First-principles data

r2SCAN molecular dynamics gives the recoil ejection of F from the surface of Si0.5Ge0.5(100)-(2×1) with one H on each dimer atom, then H replaced by F at 6.5 per nm² (PKA: outermost F with 1 F–Si bond to the surface, direction: outward normal, cell: 1.22 nm², temperature: 0 K) (remark: not checked against measurements) an outward kinetic energy left to the F3Si once it has escaped (estimated after a recoil of 4.939 eV) of 0.13 eV, an outward kinetic energy left to the F3Si once it has escaped (estimated after a recoil of 5.352 eV) of 0.29 eV, an outward kinetic energy left to the F3Si once it has escaped (estimated after a recoil of 6.285 eV) of 0.57 eV, an outward kinetic energy left to the F3Si once it has escaped (estimated after a recoil of 7.786 eV) of 0.92 eV, an outward kinetic energy left to the F3Si once it has escaped (estimated after a recoil of 8.666 eV) of 0.99 eV and an outward kinetic energy left to the F once it has escaped (estimated after a recoil of 9.646 eV) of 0.62 eV.